First-principles data

With DFT (r2SCAN), we obtain for an O atom (bonded to 3 Ga; 3.10 Å from the defect) at an O vacancy (charge 0; the missing O was bonded to 3 Ga; nearest metals Ga at 1.5 Å, Ga at 1.6 Å, Ga at 2.4 Å, In at 3.4 Å and Ga at 3.4 Å) in amorphous InGaO_x (In/Ga = 1/1) (remark: such values missed their lab check; a learned potential made the glass) a quadrupole coupling C_Q of ¹⁷O of 6.08 MHz and a field-gradient asymmetry η of 0.13.
Calculations on an O atom (bonded to 2 In and 1 Ga at 1.84 to 2.10 Å) in amorphous 3:2:1 indium-gallium-zinc oxide (pristine structure from quench run 4) with LAK on r²SCAN geometries (remark: such values missed their lab check; a learned potential made the glass; the sign means little, as η is near 1) yield a quadrupole coupling C_Q of ¹⁷O of 4.28 MHz.